First-principles data

Crystal & System & Method & Remark & Segregation energy from the film's middle (negative if favorable) [eV per Si] \\
\hline
isolated slab with 6 metal-atom layers built from bulk ferroelectric Pca21 ZrO$_2$ in the (111) orientation & polar axis c, with 1 × (OH⁻ added on the positive face and H⁺ added on the negative face), doped with 1 Si for Zr per 46 Å² cell, dopants in the outermost cation layer at the polarization's positive face & LDA on r2SCAN+rVV10 geometries & the same calculation in r2SCAN+rVV10 missed its lab check & -1.562 \\